First-principles data

## beta-BeO
DFT-LDA results
orientationally averaged electronic relative permittivity εr,∞: 3.022
directionally averaged long-wavelength refractive index: 1.738
refractive index difference ne − no: -0.014
observed: BeO (bromellite, P63mc): size of the birefringence 0.015 (at 589 nm); BeO (hexagonal, P63mc): refractive index 1.72 (at 589 nm); BeO (wurtzite, P63mc): electronic permittivity 2.95